Calculated properties

- AgMo(SO<sub>4</sub>)<sub>2</sub> (space group C2/m, no. 12): r2SCAN+U density-of-states mass of conduction electrons 4.8 mₑ, effective density of states in the conduction band at 300 K 2.6e+20 per cm³, energy of the next same-spin conduction band above the lowest conduction band 0.01 eV, hole mass 8.4 mₑ, density of states effective mass of holes 8.0 mₑ, effective valence band density of states (300 K) 5.6e+20 per cm³
- RbY<sub>6</sub>C<sub>2</sub>Br<sub>12</sub> (space group P-1, no. 2): r2SCAN+rVV10 density-of-states mass of conduction electrons 4.3 mₑ, effective density of states in the conduction band at 300 K 2.2e+20 per cm³, energy of the next same-spin conduction band above the lowest conduction band 0.80 eV, hole mass 7.3 mₑ, density of states effective mass of holes 8.1 mₑ, effective valence band density of states (300 K) 5.7e+20 per cm³
- CsV4S8 (space group C2): r2SCAN meta-GGA density-of-states mass of conduction electrons 1.6 mₑ, effective density of states in the conduction band at 300 K 5.3e+19 per cm³, energy of the next same-spin conduction band above the lowest conduction band 0.20 eV, energy distance to the bottom of the conduction band of opposite spin 0.46 eV, hole mass 1.0 mₑ, density of states effective mass of holes 1.0 mₑ
- oxygen (O) (space group Fmmm, no. 69): r2SCAN+rVV10 density-of-states mass of conduction electrons 6.0 mₑ, effective density of states in the conduction band at 300 K 3.7e+20 per cm³, energy of the next same-spin conduction band above the lowest conduction band 0.26 eV, hole mass 4.0 mₑ, density of states effective mass of holes 6.5 mₑ, effective valence band density of states (300 K) 4.2e+20 per cm³
- lithium silver lead fluoride (LiAg<sub>2</sub>PbF<sub>8</sub>) (space group P1, no. 1): r2SCAN meta-GGA density-of-states mass of conduction electrons 2.6 mₑ, effective density of states in the conduction band at 300 K 1.1e+20 per cm³, energy of the next same-spin conduction band above the lowest conduction band 0.84 eV, energy distance to the bottom of the conduction band of opposite spin 0.72 eV, hole mass 13 mₑ, density of states effective mass of holes 9.9 mₑ
- CaCoO(AsO<sub>4</sub>) (space group P2<sub>1</sub>2<sub>1</sub>2<sub>1</sub>, no. 19): r2SCAN+U density-of-states mass of conduction electrons 13 mₑ, effective density of states in the conduction band at 300 K 1.1e+21 per cm³, energy of the next same-spin conduction band above the lowest conduction band 0.00 eV, hole mass 3.8 mₑ, density of states effective mass of holes 3.6 mₑ, effective valence band density of states (300 K) 1.7e+20 per cm³
- Rb6Cl5 (space group C2/m): r2SCAN+rVV10 density-of-states mass of conduction electrons 2.0 mₑ, effective density of states in the conduction band at 300 K 7.2e+19 per cm³, energy of the next same-spin conduction band above the lowest conduction band 0.90 eV, hole mass 2.9 mₑ, density of states effective mass of holes 2.8 mₑ, effective valence band density of states (300 K) 1.1e+20 per cm³
- thallium strontium iron bromide (TlSrFe<sub>2</sub>Br<sub>8</sub>) (space group P1, no. 1): r2SCAN+U+rVV10 density-of-states mass of conduction electrons 14 mₑ, effective density of states in the conduction band at 300 K 1.3e+21 per cm³, energy of the next same-spin conduction band above the lowest conduction band 0.04 eV, density of states effective mass of holes 11 mₑ, effective valence band density of states (300 K) 9.6e+20 per cm³, energy offset ΔE to the next same-spin valence band 0.56 eV
- MnOF<sub>2</sub> (space group P2<sub>1</sub>/c, no. 14): r2SCAN+U density-of-states mass of conduction electrons 8.2 mₑ, effective density of states in the conduction band at 300 K 5.9e+20 per cm³, energy of the next same-spin conduction band above the lowest conduction band 0.05 eV, hole mass 10 mₑ, density of states effective mass of holes 13 mₑ, effective valence band density of states (300 K) 1.2e+21 per cm³
- monoclinic RbK2CrF8 (space group P2/m, No. 10): r2SCAN+U density-of-states mass of conduction electrons 15 mₑ, effective density of states in the conduction band at 300 K 1.5e+21 per cm³, energy of the next same-spin conduction band above the lowest conduction band 0.00 eV, energy distance to the bottom of the conduction band of opposite spin 0.03 eV, hole mass 34 mₑ, density of states effective mass of holes 17 mₑ
- magnesium nickel oxide (MgNi<sub>2</sub>O<sub>4</sub>) (space group C2/m, no. 12): r2SCAN+U density-of-states mass of conduction electrons 1.2 mₑ, effective density of states in the conduction band at 300 K 3.3e+19 per cm³, energy distance to the bottom of the conduction band of opposite spin 0.31 eV, hole mass 2.1 mₑ, density of states effective mass of holes 1.4 mₑ
- samarium vanadium oxide (SmVO<sub>3</sub>) (space group P2<sub>1</sub>/c, no. 14): r2SCAN+U density-of-states mass of conduction electrons 5.9 mₑ, effective density of states in the conduction band at 300 K 3.6e+20 per cm³, energy of the next same-spin conduction band above the lowest conduction band 0.06 eV, hole mass 8.4 mₑ, density of states effective mass of holes 15 mₑ, effective valence band density of states (300 K) 1.4e+21 per cm³
- barium strontium arsenide (Ba<sub>3</sub>Sr<sub>2</sub>As<sub>3</sub>) (space group P6<sub>3</sub>/mcm, no. 193): r2SCAN+rVV10 density-of-states mass of conduction electrons 0.55 mₑ, effective density of states in the conduction band at 300 K 1e+19 per cm³, energy of the next same-spin conduction band above the lowest conduction band 0.00 eV, hole mass 1.6 mₑ, effective valence band density of states (300 K) 1.1e+20 per cm³
- KPbFeOF<sub>6</sub> (space group P2<sub>1</sub>/m, no. 11): r2SCAN+U density-of-states mass of conduction electrons 14 mₑ, effective density of states in the conduction band at 300 K 1.3e+21 per cm³, energy of the next same-spin conduction band above the lowest conduction band 0.01 eV, hole mass 2.7 mₑ, density of states effective mass of holes 3.6 mₑ, effective valence band density of states (300 K) 1.7e+20 per cm³
- NaFe2Br8 (space group P-1): r2SCAN+U+rVV10 density-of-states mass of conduction electrons 16 mₑ, effective density of states in the conduction band at 300 K 1.5e+21 per cm³, energy of the next same-spin conduction band above the lowest conduction band 1.23 eV, hole mass 4.3 mₑ, density of states effective mass of holes 6.0 mₑ, effective valence band density of states (300 K) 3.7e+20 per cm³
- Ba2BiF8 (space group Imm2): r2SCAN meta-GGA density-of-states mass of conduction electrons 16 mₑ, effective density of states in the conduction band at 300 K 1.6e+21 per cm³, hole mass 15 mₑ, density of states effective mass of holes 13 mₑ, effective valence band density of states (300 K) 1.1e+21 per cm³, energy offset ΔE to the next same-spin valence band 0.92 eV
- rubidium lithium bismuth fluoride (RbLiBiF<sub>6</sub>) (space group P-31c, no. 163): r2SCAN meta-GGA density-of-states mass of conduction electrons 6.7 mₑ, effective density of states in the conduction band at 300 K 4.3e+20 per cm³, hole mass 12 mₑ, effective valence band density of states (300 K) 1.4e+21 per cm³
- copper zinc fluoride (Cu<sub>3</sub>ZnF<sub>8</sub>) (space group P1, no. 1): r2SCAN meta-GGA density-of-states mass of conduction electrons 12 mₑ, effective density of states in the conduction band at 300 K 1.1e+21 per cm³, energy of the next same-spin conduction band above the lowest conduction band 0.01 eV, hole mass 15 mₑ, density of states effective mass of holes 11 mₑ, effective valence band density of states (300 K) 9.6e+20 per cm³
- Ba7Bi(BO3)6 (space group R-3): r2SCAN meta-GGA density-of-states mass of conduction electrons 7.6 mₑ, effective density of states in the conduction band at 300 K 5.2e+20 per cm³, effective valence band density of states (300 K) 5.6e+20 per cm³
- Ba10Bi3Sb3 (space group P-62m): r2SCAN+rVV10 density-of-states mass of conduction electrons 1.1 mₑ, effective density of states in the conduction band at 300 K 2.8e+19 per cm³, energy of the next same-spin conduction band above the lowest conduction band 0.00 eV, hole mass 2.7 mₑ, density of states effective mass of holes 4.8 mₑ, effective valence band density of states (300 K) 2.6e+20 per cm³
- cesium gold bromide (Cs<sub>8</sub>Au<sub>3</sub>Br<sub>4</sub>) (space group C2/m, no. 12): r2SCAN+rVV10 density-of-states mass of conduction electrons 1.9 mₑ, effective density of states in the conduction band at 300 K 6.4e+19 per cm³, hole mass 3.6 mₑ, density of states effective mass of holes 5.0 mₑ, effective valence band density of states (300 K) 2.8e+20 per cm³
- double perovskite La<sub>2</sub>CoFeO<sub>6</sub> (space group P2<sub>1</sub>/c, no. 14): r2SCAN+U density-of-states mass of conduction electrons 1.1 mₑ, effective density of states in the conduction band at 300 K 3e+19 per cm³, energy of the next same-spin conduction band above the lowest conduction band 0.09 eV, energy distance to the bottom of the conduction band of opposite spin 0.26 eV, hole mass 1.1 mₑ, density of states effective mass of holes 1.4 mₑ
- Rb4RuO5 (space group C2): r2SCAN meta-GGA density-of-states mass of conduction electrons 11 mₑ, effective density of states in the conduction band at 300 K 9.4e+20 per cm³, energy of the next same-spin conduction band above the lowest conduction band 0.04 eV, hole mass 31 mₑ, density of states effective mass of holes 15 mₑ, effective valence band density of states (300 K) 1.5e+21 per cm³
- iron oxide (FeO<sub>3</sub>) (space group C2/m, no. 12): r2SCAN+U+rVV10 density-of-states mass of conduction electrons 5.5 mₑ, effective density of states in the conduction band at 300 K 3.2e+20 per cm³, energy of the next same-spin conduction band above the lowest conduction band 0.08 eV, hole mass 2.8 mₑ, density of states effective mass of holes 6.8 mₑ, effective valence band density of states (300 K) 4.4e+20 per cm³